Calculated properties

platinum manganese (101) grown on magnesium dititanate (110) | r²SCAN+rVV10 | shortest distance across 1.99 Å | interface dipole 1.11 eV
Cd0.1875Mg0.8125S0.5Te0.5/GaP0.125Sb0.875 on GaP0.125Sb0.875(110) | HSE06 + SOC | hole barrier from the first layer into the second -1.601 eV | theoretical first layer's gap 2.552 eV | theoretical second layer's gap 0.671 eV
MoSi2 on CdS(000-1) | r2SCAN meta-GGA | interface energy 1.57 J/m²
ScNiGa<sub>2</sub> on top of zinc selenide (001) | r2SCAN meta-GGA | interface energy 0.13 J/m²
barium indate (100) grown on calcium bromide (010) | r²SCAN+rVV10 | work of separation 1.17 J/m² | shortest distance across 2.15 Å | interface dipole -1.40 eV
aluminum phosphide/gallium phosphide heterostructure grown on Al<sub>0.3125</sub>Ga<sub>0.6875</sub>P(001) | HSE06 + SOC | electron barrier from the first layer into the second 0.586 eV | hole barrier from the first layer into the second -0.610 eV | theoretical first layer's gap 2.219 eV | theoretical second layer's gap 2.195 eV [expt.: the interface of AlP with GaP (zincblende): valence band offset 0.55 eV (GaP's edge is the higher)]
Zr<sub>3</sub>GeO<sub>8</sub> (001) grown on GST124 (0001) | r²SCAN+rVV10 | work of separation 0.34 J/m² | shortest distance across 3.22 Å
film of LaMg<sub>3</sub> (111) on hexagonal boron nitride (0001) | r²SCAN+rVV10 with HSE06 band edges (remark: this method failed a lab check: a barrier's change between two metals on one substrate) | electron barrier 0.81 eV | hole barrier 4.70 eV